The reaction MoH2(C5H5)* + H2 → MoH3* + CpH on amorphous Si3N4 with 4.3 NH2 and 4.3 NH per nm², carrying the product of N-H* + MoCp2H2 → N-MoH2(C5H5)* + CpH (1.16 nm² cell) was studied in optB88-vdW//r2SCAN+rVV10 (remark: not checked against measurements; its edge-sharing tetrahedra may be unusually reactive; one patch of a glass that a learned potential made; the slab has a lower form), where its E(adsorbed products) − E(separated reactants) equals 0.36 eV, its reaction energy from the separated reactants to the separated products equals 2.65 eV, its overall reaction energy, separated reactants to separated products (annealed surface) equals 2.40 eV and its energy required to desorb the gaseous product equals 2.29 eV.
The reaction CoCp(CO)2 → Co(C5H5)(CO)* + CO (CoCp(CO)2 = dicarbonyl(cyclopentadienyl)cobalt) on TiN(111) with a full monolayer of O at the next-layer N lattice sites and 1/3 ML H bonded to O (0.93 nm² surface unit cell) was studied in rev-vdW-DF2//r2SCAN+rVV10 (remark: not checked against measurements), where its reaction energy from the separated reactants to the separated products equals 1.21 eV.